Simulation summary

K2C2O4·H2O(100) surface [#15] by DFT (r2SCAN) -> E_surf 0.25 J m⁻²
W3TeS5 [Pnma], (100) surface by DFT (r2SCAN) -> E_surf 0.03 J m⁻²
Ca17CuMo6O35F(110) surface [#1] by DFT (r2SCAN) -> E_surf 0.91 J m⁻²
CaMgS2(10-14) surface [#166] by DFT (r2SCAN) -> E_surf 0.48 J m⁻²
Hf3Nb4N8(10-11) surface [#194] by DFT (r2SCAN) -> E_surf 2.44 J m⁻²
zirconium diphosphide(111) surface [#62] by DFT (r2SCAN) -> E_surf 1.20 J m⁻²
Y2Ni4Ga3(150) surface [#64], non-spin-polarized by DFT (r2SCAN) -> E_surf 1.49 J m⁻²
Zn2SiO5 [Imm2], (211) surface by DFT (r2SCAN) (remark: may be polar) -> E_surf 1.06 J m⁻²